Q: What does DFT-PBEsol give for CuAlS2 (P63/mmc)?
A: The orientationally averaged effective hole mass (harmonic average) is 0.701 m_e.
Experiment gives CuAlS2 (I-42d) a hole mass of 1.1 m_e (single crystal, heavy holes, topmost valence band V1, from exciton translation mass 1.0-1.3, exciton reflectivity analysis).

Task: estimate the rev-vdW-DF2 result for TaW3S5Te3 (P3m1).
Answer: density of states within about 0.4 eV of the Fermi energy 0.238 states/eV per atom

Q: What does MACE-MPA-0+D3(BJ) (machine-learned potential) give for Hg2Mg4S3Se3 (P3m1)?
A: The C44 is 13.33 GPa, the VRH Poisson's ratio is 0.365, the longitudinal sound speed in the polycrystalline material is 4.038 km/s, the polycrystalline shear wave velocity is 1.860 km/s and the Θ_D (elastic) is 212.1 K.

Task: estimate the DFT-r2SCAN result for RuNi2Cu3 (Pm) (+2% biaxial (010) strain at constant perpendicular cell length).
Answer: density of states within about 0.2 eV of the Fermi energy 1.052 states/eV per atom, total energy per atom referenced to zero strain 13.10 meV atom⁻¹ and average in-plane stress (tensile positive) 8.536 GPa

Q: What does SCAN give for ZnNi2Br6 (P-31m) (remark: doubtful)?
A: The CBM effective mass is 1.80 m_e.

Task: estimate the HSE06+BSE result for 2H-ScCuO2 (P63/mmc).
Answer: index of refraction n at a wavelength of 589 nm accounting for electron-hole attraction 2.509

Q: What does SCAN give for FeMg6Ge2 (P-62m) (remark: doubtful: the run may have ended in a false, metastable or unconverged electronic or spin state)?
A: The magnetization M is 0.21 μB per atom.

Q: What does DFT (LDA) give for ordered Mg0.5Zn0.5Se0.875Te0.125 (P3m1)?
A: The calculated band gap is 0.42 eV.